Computed values

Formula, Space group, Method, Remark, Result, experiment
tetragonal Mg₂LiAlTe₄, I4̄2m, evGW0@PBEsol, -, calculated smallest direct gap 3.678 eV, -
trigonal Co₇CuNi₂, P3m1, GGA-PBEsol, -, density of states within about 0.2 eV of the Fermi level 0.867 states/eV per atom; spin polarisation near the Fermi level -63.41 %; largest spin moment on one atom 1.658 μB, -
orthorhombic Sn₂BiSbSe₅, Cmc2₁, PET-OMat-S (machine-learned potential), without LO-TO splitting, highest zone-center phonon frequency 179 cm⁻¹, -
tetragonal Ta₂Si, I4/mcm, GGA-PBEsol, -, calculated band gap 0.00 eV, "band gap 0 eV (metallic, no gap)"